Simulation summary

| Formula | Symmetry | System | Method | Result |
|---|---|---|---|---|
| MnCo(11-20) surface | P-6m2 | 4.9 Å film | PET-OMat-S (machine-learned potential) | surface energy γ 2.83 J/m2 |
| MgGeO2(001) surface | Pnma | 15.1 Å film | PBE0@PBE | calculated band gap 2.98 eV |
| PdNiGe2 | P21/m | - | GGA-PBE | unit-cell parameter a 5.606 Å; cell parameter along the b axis 3.557 Å; c lattice constant 6.099 Å; D_calc 8.475 g cm⁻³; mean nearest-neighbour distance 2.420 Å; interaxial angle β in the conventional cell 90.28 degrees |
| BiSbSeTe2 | R3m | - | r2SCAN+D3(BJ) | harmonic mean of the directional hole effective masses 0.144 m_0 |